NiBi2F8, 2D form; SCAN+rVV10; ionization potential 8.10 eV
ordered Mg0.5Zn0.5O (P4/nmm), (100) surface, 7.5 Å film; HSE; ionization potential 5.34 eV
InAl4P4As (R3m), (11-20) surface, 7.9 Å film; HSE; ionization potential 6.06 eV
Sr2TiO3F2 (P4/nmm), (100) surface, 7.5 Å film; HSE; ionization potential 6.60 eV
calcium chloride (CaCl2), (101) thin film, about 14 Å thick, with F for the outermost Cl; optB88-vdW; ionization potential 5.79 eV
ZnIn2SnSb4 (I-42m), (100) surface, 6.4 Å film; HSE; ionization potential 5.13 eV
α-TeO2 (P41212), (100) surface, 12.1 Å film; mBEEF; ionization potential 6.20 eV
Sr2As (I4/mmm), (100) surface, 4.8 Å film; HSE; ionization potential 2.21 eV